First-principles data

At the LAK on r2SCAN geometries level, an In atom (bonded to 5 O; 2.92 Å from the defect) at interstitial H (charge +1; as a hydroxyl; nearest metals Zn at 2.4 Å, Ga at 2.5 Å, In at 2.8 Å, In at 2.9 Å and Zn at 2.9 Å) in amorphous InGaZnO$_{4}$ (remark: such values missed their lab check, which had only other elements; a learned potential made the glass; includes a lasting rearrangement of the glass) shows a C_Q (e²qQ/h) of ¹¹⁵In of 297 MHz.
At the HSE06 on r2SCAN geometries level, an In atom (bonded to 5 O; to 6 O without the defect; 2.36 Å from the defect) at an O vacancy (charge +2; the missing O was bonded to 3 In and 1 Zn; nearest metals In at 2.4 Å, In at 2.4 Å, In at 2.5 Å, Zn at 2.5 Å and Zn at 3.2 Å) in In-Ga-Zn oxide (amorphous, 4:1:1 metal atomic ratio) (remark: such values missed their lab check, which had only other elements; a learned potential made the glass) shows a C_Q (e²qQ/h) of ¹¹⁵In of 298 MHz.